crystal; case; method; remark; log10 of the uptake rate on Ru(0001) over that on Si3N4 (150 °C); log10 of the uptake rate on Ru(0001) over that on Si3N4 (250 °C); log10 of the uptake rate on Ru(0001) over that on Si3N4 (350 °C)
clean Ru(0001) vs. a-Si₃N₄, σ(NH₂) = 4.3 nm⁻², σ(NH) = 4.3 nm⁻²; "initial uptake of bis(ethylcyclopentadienyl)ruthenium after the inhibitor acetylacetone (enol) (100 Pa; a full layer wherever it stays), precursor at 10 Pa"; transition-state theory on rev-vdW-DF2//r2SCAN+rVV10 (no better than guessing on published processes); "this method missed its lab check on sticking probabilities; first steps on ideal surfaces, not a film's selectivity; one patch of a glass that a learned potential made; the slab has a lower form; this approach missed its lab check on selectivity; uptake on Ru(0001) is rough; uptake on Si3N4 is rough"; 19.0; 15.3; 12.8